Calculated properties

* melt-quenched amorphous Sn0.69W0.16Zn0.15O2.01: r2SCAN+rVV10 (remark: a learned potential made the glass) Cahill-Pohl minimum thermal conductivity at 300 K 0.87 W/(m K), Cahill-Pohl minimum thermal conductivity at high temperature 0.96 W/(m K), longitudinal speed of sound 4.65 km/s, transverse speed of sound 2.49 km/s
* amorphous Si40Al31Hf29 oxide: r2SCAN+rVV10 (remark: a learned potential made the glass) harmonic heat capacity (500 K) 0.583 J/(g K), harmonic heat capacity (600 K) 0.614 J/(g K)